Calculations on a neutral Ga vacancy in FeGa2Te4 (P-42m) (28-atom cell) with PBEsol (remark: not the ground state) yield an electronic DOS in a window of about ±0.4 eV centered on the Fermi energy of 0.543 states/eV per atom, a spin polarization around the Fermi energy of -35.68 %, a total spin moment per cell of 14.12 μ_B and a highest spin moment of any atom of 2.894 μ_B.

With PBE, we obtain for Sr substituting for Na (13-fold site) in Na2BaSi4 (Ima2) (1 in 8) a substitutional energy of -0.45 eV.

Calculations on the antifluorite Li₂Se (111) surface (slab thickness = 10.3 Å) with PBE0@PBE yield a valence band maximum below the vacuum level of 5.59 eV.

Calculations on a silicon substitutional on gallium (site 2 of 3) in Ga₃AsSb₂ (Cmc2₁) (16.7% Si-doped) with PBEsol yield a calculated ε(lowest unoccupied) − ε(highest occupied) of 0.000 eV.

Calculations on a nitrogen substitutional on carbon (next to 3 Si and 1 Ta) in TaWSi₂C₄ (P3m1) (1 of 16 replaced) with r2SCAN yield an electronic DOS in a window of about ±0.4 eV centered on the Fermi energy of 0.345 states/eV per atom.

With RPBE, we obtain for the (001) surface of rock-salt TiN (Fm-3m) (4.2 Å film) an electronic DOS in a window of about ±0.2 eV centered on the Fermi energy of 0.495 states/eV per atom.

With LDA, we obtain for K₃NaGa₆ (I4mm) an enthalpy of formation of -0.17 eV per atom.

Calculations on As substituting for S (site 3 of 5) in HfTi4S5Se5 (P3m1) (20% As) with SCAN yield an electronic DOS in a window of about ±0.4 eV centered on the Fermi energy of 0.283 states/eV per atom.

With rigid-ion Morse (force field), we obtain for TiSnSi₂O₈ (Pm) a highest Γ-point phonon frequency of the simulation cell of 947.4 cm-1 and an enthalpy of mixing ΔH_mix from the Pmn21 end members SnSiO₄ and TiSiO₄ of 4.401 meV/atom.

Calculations on KRb₃Ni₂O₄ (Amm2) with PBE (remark: doubtful) yield a hole effective mass mh* harmonically averaged over directions of 1.786 m_0.

Calculations on the CrB-type NiB (100) surface (slab thickness = 4.3 Å) with MACE-MPA-0 (machine-learned potential) yield a surface energy γ of 2.43 J/m².

With PBE, we obtain for As substituting for Ge (site 1 of 2) in 4H-Ge (P63/mmc) (1 in 32) (remark: doubtful) a substitutional energy of 0.22 eV.

Calculations on a scandium substitutional on tungsten in WTiSe₄ (P-6m2) (1 of 4 replaced) with rev-vdW-DF2 yield an electronic DOS in a window of about ±0.4 eV centered on the Fermi energy of 0.525 states/eV per atom.

With rev-vdW-DF2, we obtain for a neutral W vacancy in WMoSeTe3 (P3m1) (24-atom cell) a mean outward NN displacement Δr around the defect of -0.098 angstrom and a maximum host-atom displacement of 0.148 angstrom.

Calculations on the SiC (10-10) surface (P6₃/mmc) (slab thickness = 12.4 Å) with PBE (remark: doubtful: it includes the strain energy of another functional's geometry) yield a surface energy γ of 3.01 J/m². When SiC (hexagonal, P63mc) is measured, the mean surface energy is 3 J/m².

Calculations on Ag8SO3 (F-43m) with HSEsol yield a calculated bandgap energy of 1.38 eV.